Computed values

Q: What does MS0 give for Mg2Co3CuO8 (space group R3m)?
A: The maximum atom-resolved spin moment is 0.765 μ_B.

Q: What does GGA-PBEsol give for CdNiC2O6 (space group R-3, No. 148)?
A: The maximum atom-resolved spin moment is 1.595 μ_B.

Task: estimate the HSE result for the (100) Ba2CuGe2O7 surface (space group P-421m, No. 113) (12.7-Å-thick slab).
Answer: maximum atom-resolved spin moment 0.781 μ_B

Q: What does r2SCAN+rVV10 give for MoBr4 (space group C2/m, No. 12)?
A: The maximum atom-resolved spin moment is 0.823 μ_B.

Q: What does HSE give for the (11-20) BaV2CoO8 surface (space group P-3, No. 147) (7.7-Å-thick slab)?
A: The maximum atom-resolved spin moment is 1.954 μ_B.

Q: What does r²SCAN give for Gd2SiO5 (space group P21/c, No. 14)?
A: The maximum atom-resolved spin moment is 6.756 μ_B.

Q: What does GGA-PBEsol give for Cs2KMoBr3Cl3 (space group Fmm2, No. 42)?
A: The maximum atom-resolved spin moment is 1.902 μ_B.

Task: estimate the r²SCAN result for NaCu2H2Se2O10 (space group C2/m).
Answer: maximum atom-resolved spin moment 0.343 μ_B

Task: estimate the AM05 result for Ni2V2O7 (space group C2/c) (remark: not the ground state).
Answer: maximum atom-resolved spin moment 1.505 μ_B

Q: What does r2SCAN+rVV10 give for BaCoO2 (space group P3121, No. 152)?
A: The maximum atom-resolved spin moment is 2.450 μ_B.

Task: estimate the rVV10 result for Mo3VSeTe7 (space group P3m1, No. 156) (remark: doubtful: the moment doesn't fit the electron count, so bands are partly filled on this k-mesh).
Answer: maximum atom-resolved spin moment 0.990 μ_B

Measurements on SrFeO3 (Pm-3m) find an ordered moment of 2.7 μB (cubic perovskite, for Fe, spiral order, near-stoichiometric oxygen).
Q: What does LDA give for cubic perovskite SrFeO3?
A: The maximum atom-resolved spin moment is 2.519 μ_B.

Task: estimate the r²SCAN result for SrCuNiF6 (space group C2, No. 5).
Answer: maximum atom-resolved spin moment 1.756 μ_B

Q: What does HSE12s give for germanium at the aluminum position in Sr2FeAlO6 (space group P4/mmm, No. 123) (1 of 4 replaced)?
A: The maximum atom-resolved spin moment is 3.563 μ_B.

Q: What does r²SCAN give for the (100) surface of FeIrPt6 (space group I4/mmm) (3.9 Å film) (remark: doubtful: the result may have an error that comes from the set-up or the analysis)?
A: The maximum atom-resolved spin moment is 3.527 μ_B.

Task: estimate the optPBE-vdW result for Zr8CrFe2Pt (space group C222, No. 21) (remark: doubtful).
Answer: maximum atom-resolved spin moment 0.427 μ_B

Q: What does rVV10 give for an ultrathin sheet of UNI (space group P4/nmm, No. 129) (number of layers: 1)?
A: The maximum atom-resolved spin moment is 1.594 μ_B.

Task: estimate the HSE result for the (110) surface of BaRu2O8 (space group C2/m) (14.1 Å film).
Answer: maximum atom-resolved spin moment 0.445 μ_B

Q: What does HSE give for RbAmO2F2 (space group R-3m, No. 166)?
A: The maximum atom-resolved spin moment is 3.515 μ_B.

Task: estimate the LDA result for chromium at the lead position in litharge (PbO) (1 of 16 replaced) (remark: doubtful: differences from other cells or methods may come from unequal k-meshes, smearings or other settings).
Answer: maximum atom-resolved spin moment 3.357 μ_B

Q: What does r²SCAN give for β-NiB4O7?
A: The maximum atom-resolved spin moment is 1.704 μ_B.

Task: estimate the HSE12s result for Ta2VO6 (space group P-31m, No. 162).
Answer: maximum atom-resolved spin moment 2.685 μ_B

Q: What does r²SCAN give for the (100) K2TiF5 surface (space group Immm, No. 71) (6.0-Å-thick slab)?
A: The maximum atom-resolved spin moment is 0.815 μ_B.

Task: estimate the HSE result for a neutral vacant selenium site (site 2 of 3) in a sheet of Hf2SSe3 (36-atom simulation cell).
Answer: maximum atom-resolved spin moment 0.194 μ_B

Q: What does r²SCAN give for Ba3UAgS6 (space group R-3c, No. 167)?
A: The maximum atom-resolved spin moment is 1.163 μ_B.

Q: What does r2SCAN+rVV10 give for the (110) surface of Cs2RbFeF6 (space group Fm-3m) (9.7 Å film)?
A: The maximum atom-resolved spin moment is 4.167 μ_B.

Q: What does r2SCAN-L give for KVS2O8 (space group C2/m)?
A: The maximum atom-resolved spin moment is 1.832 μ_B.

Q: What does r²SCAN give for germanium at the boron position in BaB2VO6 (space group R-3, No. 148) (1 of 8 replaced) (remark: doubtful: the run may have ended in a false, metastable or unconverged electronic or spin state)?
A: The maximum atom-resolved spin moment is 1.351 μ_B.

Task: estimate the TASK result for chromium at the bismuth position (site 1 of 2) in BiTaO4 (space group P-1, No. 2) (1 of 4 replaced) (remark: doubtful: differences from other cells or methods may come from unequal k-meshes, smearings or other settings).
Answer: maximum atom-resolved spin moment 3.099 μ_B

Q: What does MS-B86bl give for CaFeO2Cl (space group C2/m)?
A: The maximum atom-resolved spin moment is 4.079 μ_B.

Task: estimate the TM result for TaMnPt2 (space group P4/mmm, No. 123).
Answer: maximum atom-resolved spin moment 2.621 μ_B

Task: estimate the r²SCAN result for a (11-20)-oriented film of NaTiS2 (~10 Å thick, outermost Na replaced by Li).
Answer: maximum atom-resolved spin moment 0.725 μ_B